Compound; Space group; System; Functional; Result
ordered Mg0.75Cd0.25O; Pmn2_1; (010) slab, terminated by MgCdO over O, from the bulk band edges; HSE; EA 2.98 eV
NaAlSiO4; Pca21; Al on Si's site, site 4a at 0.22 0.05 0.37, in the growth that favours it most; r2SCAN with HSE06 band edges; formation energy for E_F in the middle of the band gap 0.78 eV
Sr3Te2S; I4/mmm; N_S defect; HSE; "(2+/3+) thermodynamic transition level above the valence band edge 0.06 eV; (2+/3+) thermodynamic transition level below the conduction band edge 2.44 eV; (-/0) thermodynamic transition level above the valence band edge 1.11 eV; (-/0) thermodynamic transition level below the conduction band edge 1.40 eV"
YCuSe2; C2/m; H_i defect, in the growth that favours it most; r2SCAN with HSE06 band edges; "ΔE_f(q = +1) with the Fermi energy at the VBM 1.06 eV; ΔE_f(q = 0) with the Fermi energy at the VBM 2.10 eV; ΔE_f(q = -1) with the Fermi energy at the VBM 2.85 eV"